Calculated properties

We ran PET-OMat-S (machine-learned potential) on Zr2Nb2B3 (space group C2/m) and found that its average volume per atom is 15 Å^3/atom.
We ran PBEsol on Cd5ZnS2Te4 (space group Cm) (+3% biaxial strain in the (001) plane, other dimensions held) and found that its theoretical band gap Eg is 0.4 eV.
When Ga3Se2S (space group P3m1) (+0.75% biaxial strain in the (0001) plane) is calculated with PBEsol+D3(BJ), the hole conductivity effective mass (directional harmonic mean) is 0.200 m0, the energy relative to the unstrained structure is 0.827 meV atom⁻¹ and the average in-plane normal stress (+ tensile, − compressive) is 0.919 GPa.
We ran r2SCAN on AgCuAl2Se4 (space group #25) and found that its average volume per atom is 23 Å^3/atom.
We ran LDA on Ca3Au2AgTl3 (space group #189) (+3% biaxial strain in the (0001) plane) (remark: doubtful) and found that its average DOS within approximately ±0.2 eV of the Fermi level is 0.587 states/eV per atom.
When InBN2 (space group P3m1) is calculated with r2SCAN, the average volume per atom is 11 Å^3/atom.
We ran LDA on CsRbSn2O3 (space group R-3m) (+1.2% shear strain between [1-100] and [0001]) and found that its effective mass of electrons is 0.23 m0.
We ran PBEsol on Pb2AlTaO6 (space group #123) and found that its formation energy from the elements is -2.3 eV atom⁻¹.
We ran WC on SrCd2Bi2 (space group #164) (remark: doubtful: it includes the strain energy of another functional's geometry) and found that its formation energy from the elements is -0.4 eV atom⁻¹.
We ran HSE06@PBE on LaYAl2O6 (space group #44) (at 3 GPa) and found that its theoretical minimum direct band gap is 5.997 eV.
We ran PBEsol on CsAsCl6 (space group F-43m) (on the lattice of CsVCl6) and found that its effective mass of electrons is 0.62 m0.
We ran rev-vdW-DF2 on SnMoS4 (space group Pmma) (+0.8% biaxial strain in the (010) plane) and found that its average DOS within approximately ±0.4 eV of the Fermi level is 0.357 states/eV per atom, its energy relative to the unstrained structure is 0.848 meV atom⁻¹ and its average in-plane normal stress (+ tensile, − compressive) is 1.005 GPa.